crystal & symmetry & case & theory & remark & result & observed \\
\hline
In3Ga3P5Sb & Pm & - & DFT-LDA & doubtful: it includes the strain energy of another functional's geometry & energy of formation -0.20 eV/atom & - \\
wurtzite MgO & - & (11$\bar{2}$0) surface, thickness t = 9.9 Å & DFT-LDA & doubtful: it includes the strain energy of another functional's geometry & surface energy 1.57 J/m2 & MgO (Fm-3m): mean surface energy 1 J/m² (298 K, in vacuum or inert gas) \\
TaAl & P4/mmm & (110) surface, thickness t = 9.9 Å & DFT (PBEsol) & - & work function 4.19 eV & - \\
alpha′-Ag$_3$In & - & Pb substitutional on In (PbIn), on 1 of 8 sublattice sites & DFT-LDA & - & density of states within about 0.4 eV of the Fermi level 0.321 states/eV per atom & - \\